Computed values

| crystal | space group | method | ΔH_f [eV per atom] |
|---|---|---|---|
| IrAsS | Pmn2_1, #31 | r2SCAN | -0.67 |